* PbReO4Cl (C2/m): r2SCAN+rVV10 mean electron mass 3.40 electron masses
* Li3Y2AlS6 (C2/m): r2SCAN mean electron mass 0.50 electron masses
* YTeI (Pmmn, No. 59): r2SCAN+rVV10 mean electron mass 0.77 electron masses
* Mo2WSe2S4 (P3m1, No. 156): r2SCAN+rVV10 mean electron mass 0.66 electron masses